Calculated properties

orthorhombic Ta2Fe7 [Fmmm] by DFT-r2SCAN → Ta-site Vzz 8.00 ×10²¹ V/m², electric field gradient asymmetry η at the tantalum nucleus 0.07, size of the Ta NMR quadrupolar coupling CQ 613 MHz, highest pure quadrupole resonance frequency of tantalum 131 MHz
tetragonal NaReO2F4 [P-42_1m] by r2SCAN+rVV10 → Na-site Vzz 0.48 ×10²¹ V/m², electric field gradient asymmetry η at the sodium nucleus 0.11, size of the Na NMR quadrupolar coupling CQ 1.22 MHz, highest pure quadrupole resonance frequency of sodium 0.609 MHz, Re-site Vzz 22.9 ×10²¹ V/m², electric field gradient asymmetry η at the rhenium nucleus 0.89
triclinic C13H14N2O [P-1] by r2SCAN+rVV10 → O-site Vzz -13.9 ×10²¹ V/m², electric field gradient asymmetry η at the oxygen nucleus 0.23, size of the O NMR quadrupolar coupling CQ 8.62 MHz, highest pure quadrupole resonance frequency of oxygen 2.56 MHz
orthorhombic TiMo2Si6 [C222] by DFT-r2SCAN → Ti-site Vzz -2.85 ×10²¹ V/m², electric field gradient asymmetry η at the titanium nucleus 0.05, size of the Ti NMR quadrupolar coupling CQ 17.0 MHz, highest pure quadrupole resonance frequency of titanium 3.64 MHz, Mo-site Vzz -2.88 ×10²¹ V/m², electric field gradient asymmetry η at the molybdenum nucleus 0.37
hexagonal SrAgGa [P-6m2] by DFT-r2SCAN → Sr-site Vzz -2.01 ×10²¹ V/m², electric field gradient asymmetry η at the strontium nucleus 0.00, size of the Sr NMR quadrupolar coupling CQ 14.8 MHz, highest pure quadrupole resonance frequency of strontium 2.47 MHz, Ag-site Vzz 14.2 ×10²¹ V/m², electric field gradient asymmetry η at the silver nucleus 0.00
Ca3CoIn3Sn2 [P-62m] by DFT-r2SCAN → Ca-site Vzz 0.88 ×10²¹ V/m², electric field gradient asymmetry η at the calcium nucleus 0.43, size of the Ca NMR quadrupolar coupling CQ 0.864 MHz, highest pure quadrupole resonance frequency of calcium 0.182 MHz, Co-site Vzz 5.88 ×10²¹ V/m², electric field gradient asymmetry η at the cobalt nucleus 0.02
triclinic C14H13NO5 [P-1] by r2SCAN+rVV10 → N-site Vzz -6.47 ×10²¹ V/m², electric field gradient asymmetry η at the nitrogen nucleus 0.11, size of the N NMR quadrupolar coupling CQ 3.20 MHz, highest pure quadrupole resonance frequency of nitrogen 2.49 MHz
monoclinic La2Pt2Ga [C2/c] by DFT-r2SCAN → La-site Vzz 9.61 ×10²¹ V/m², electric field gradient asymmetry η at the lanthanum nucleus 0.88, size of the La NMR quadrupolar coupling CQ 47.9 MHz, highest pure quadrupole resonance frequency of lanthanum 9.40 MHz, Ga-site Vzz -1.15 ×10²¹ V/m², electric field gradient asymmetry η at the gallium nucleus 0.62
monoclinic Sc4Ga2Al5 [P2/m] by DFT-r2SCAN → Ga-site Vzz 4.03 ×10²¹ V/m², electric field gradient asymmetry η at the gallium nucleus 0.43, size of the Ga NMR quadrupolar coupling CQ 16.6 MHz, highest pure quadrupole resonance frequency of gallium 8.58 MHz
trigonal CaSiTeO6 [P312] by DFT-r2SCAN → Ca-site Vzz -2.10 ×10²¹ V/m², electric field gradient asymmetry η at the calcium nucleus 0.00, size of the Ca NMR quadrupolar coupling CQ 2.07 MHz, highest pure quadrupole resonance frequency of calcium 0.443 MHz, Si-site Vzz 0.28 ×10²¹ V/m², electric field gradient asymmetry η at the silicon nucleus 0.00
Pr2Bi [I4/mmm] by r2SCAN+rVV10 → Bi-site Vzz 2.04 ×10²¹ V/m², electric field gradient asymmetry η at the bismuth nucleus 0.00, size of the Bi NMR quadrupolar coupling CQ 20.8 MHz, highest pure quadrupole resonance frequency of bismuth 3.46 MHz
cubic HfNbMn4 [F-43m] by DFT-r2SCAN → Hf-site Vzz -3.11 ×10²¹ V/m², electric field gradient asymmetry η at the hafnium nucleus 0.73, size of the Hf NMR quadrupolar coupling CQ 254 MHz, highest pure quadrupole resonance frequency of hafnium 51.3 MHz, Nb-site Vzz -4.53 ×10²¹ V/m², electric field gradient asymmetry η at the niobium nucleus 0.68
Ru3Be17 [Im-3] by DFT-r2SCAN → Ru-site Vzz -6.59 ×10²¹ V/m², electric field gradient asymmetry η at the ruthenium nucleus 0.87, size of the Ru NMR quadrupolar coupling CQ 73.3 MHz, highest pure quadrupole resonance frequency of ruthenium 19.8 MHz
LaNiPO [P4/nmm] by DFT-r2SCAN → La-site Vzz 4.02 ×10²¹ V/m², electric field gradient asymmetry η at the lanthanum nucleus 0.00, size of the La NMR quadrupolar coupling CQ 20.0 MHz, highest pure quadrupole resonance frequency of lanthanum 4.29 MHz, Ni-site Vzz 0.90 ×10²¹ V/m², electric field gradient asymmetry η at the nickel nucleus 0.00
tetragonal Sr2NiPd4Ge3 [P-4m2] by DFT-r2SCAN → Sr-site Vzz -0.41 ×10²¹ V/m², electric field gradient asymmetry η at the strontium nucleus 0.67, size of the Sr NMR quadrupolar coupling CQ 3.02 MHz, highest pure quadrupole resonance frequency of strontium 0.484 MHz, Ni-site Vzz 1.46 ×10²¹ V/m², electric field gradient asymmetry η at the nickel nucleus 0.75
orthorhombic Ca2Zn2Sn [Immm] by DFT-r2SCAN → Ca-site Vzz 1.37 ×10²¹ V/m², electric field gradient asymmetry η at the calcium nucleus 0.58, size of the Ca NMR quadrupolar coupling CQ 1.35 MHz, highest pure quadrupole resonance frequency of calcium 0.278 MHz, Zn-site Vzz 1.18 ×10²¹ V/m², electric field gradient asymmetry η at the zinc nucleus 0.53
orthorhombic Pb5ZnGa6S15 [Ama2] by DFT-r2SCAN → Zn-site Vzz 1.63 ×10²¹ V/m², electric field gradient asymmetry η at the zinc nucleus 0.14, size of the Zn NMR quadrupolar coupling CQ 4.80 MHz, highest pure quadrupole resonance frequency of zinc 1.44 MHz
C12H14N2O3S [P-1] by r2SCAN+rVV10 → S-site Vzz 5.97 ×10²¹ V/m², electric field gradient asymmetry η at the sulfur nucleus 0.61, size of the S NMR quadrupolar coupling CQ 10.0 MHz, highest pure quadrupole resonance frequency of sulfur 5.31 MHz
BaY2AgAu2In3 [Amm2] by DFT-r2SCAN → Ag-site Vzz 4.33 ×10²¹ V/m², electric field gradient asymmetry η at the silver nucleus 0.64
monoclinic C10H15NO2S [P2_1] by r2SCAN+rVV10 → N-site Vzz 6.77 ×10²¹ V/m², electric field gradient asymmetry η at the nitrogen nucleus 0.67, size of the N NMR quadrupolar coupling CQ 3.35 MHz, highest pure quadrupole resonance frequency of nitrogen 3.07 MHz, S-site Vzz 3.34 ×10²¹ V/m², electric field gradient asymmetry η at the sulfur nucleus 0.38
strontiohurlbutite (SrBe2(PO4)2) by DFT-r2SCAN → Sr-site Vzz 5.59 ×10²¹ V/m², electric field gradient asymmetry η at the strontium nucleus 0.39, size of the Sr NMR quadrupolar coupling CQ 41.2 MHz, highest pure quadrupole resonance frequency of strontium 6.78 MHz
orthorhombic LaGeSi [Imma] by DFT-r2SCAN → La-site Vzz 1.10 ×10²¹ V/m², electric field gradient asymmetry η at the lanthanum nucleus 0.83, size of the La NMR quadrupolar coupling CQ 5.49 MHz, highest pure quadrupole resonance frequency of lanthanum 1.09 MHz, Ge-site Vzz -10.7 ×10²¹ V/m², electric field gradient asymmetry η at the germanium nucleus 0.67
monoclinic Ba2Ti6O11N2 [C2/m] by DFT-r2SCAN → Ba-site Vzz 15.7 ×10²¹ V/m², electric field gradient asymmetry η at the barium nucleus 0.50, size of the Ba NMR quadrupolar coupling CQ 89.7 MHz, highest pure quadrupole resonance frequency of barium 46.7 MHz, N-site Vzz 1.21 ×10²¹ V/m², electric field gradient asymmetry η at the nitrogen nucleus 0.81
monoclinic Cs2UCd2As4 [C2/m] by r2SCAN+rVV10 → Cs-site Vzz -7.46 ×10²¹ V/m², electric field gradient asymmetry η at the cesium nucleus 0.20, size of the Cs NMR quadrupolar coupling CQ 0.619 MHz, highest pure quadrupole resonance frequency of cesium 0.132 MHz, Cd-site Vzz 4.12 ×10²¹ V/m², electric field gradient asymmetry η at the cadmium nucleus 0.54